First-principles data

Task: estimate the PBEsol+SOC result for Sc2Fe4SiGeC2 (Amm2) (remark: doubtful: it includes the strain energy of another functional's geometry).
Answer: energy relative to the composition-weighted average of ScFe₂SiC and ScFe₂GeC in their Cmcm forms -6.372 meV per atom